Within EAM (force field), Ta3Co2Cu3 (P-62m) is found to have a mean atomic volume of 14 Å³ per atom. Co2NiGa (P4/mmm) was studied in GAM, where its net magnetization equals 0.8 μB/atom. Tl2MnF5 (P4/mmm) was studied in rSCAN, where its net magnetization equals 0.5 μB/atom. RuGe2 (P4/mmm) was studied in RPA@r2SCAN, where its E_f equals -0.1 eV atom⁻¹. Within DFT-PBEsol, CaIn2SnO6 (R-3) is found to have a frequency of the lowest Γ-point optical mode (negative values denote imaginary frequencies) of 118.9 1/cm, an average ε∞ of 3.875, an isotropically averaged refractive index n(λ → ∞) of 1.968 and a ne − no of -0.250. MgPd4Zn3 (P4/mmm) was studied in DFT-PBEsol, where its electronic DOS in a window of about ±0.2 eV centered on the Fermi energy equals 0.212 states/eV per atom, its arithmetic mean of the Voigt and Reuss shear moduli equals 65.39 GPa, its E_VRH equals 171.2 GPa, its c11 equals 222.2 GPa, its c12 equals 105.4 GPa and its c13 equals 126.5 GPa. WSn2S6 (C2/m) (uniaxial strain ∥ [010]: -2%) was studied in DFT (LDA), where its electronic DOS in a window of about ±0.2 eV centered on the Fermi energy equals 0.552 states/eV per atom. Within r2SCAN+rVV10, Hf4ZrSe8Te2 (P3m1) (pressurized to 2 GPa) is found to have a change in cell volume of -5.356 %. Within rev-vdW-DF2, ZrNb3Se8 (R-3m) is found to have an E_f of -0.9 eV atom⁻¹. RbPH (P1) (fixed CsPH cell) was studied in SCAN, where its electron effective mass equals 0.54 mₑ. Within DFT-PBEsol, FePTe (P21/c) is found to have a mean atomic volume of 16 Å³ per atom. Within PET-OMat-S (machine-learned potential), CdScPdNi (F-43m) is found to have a frequency of the lowest Γ-point optical mode (negative values denote imaginary frequencies) of 103.1 1/cm.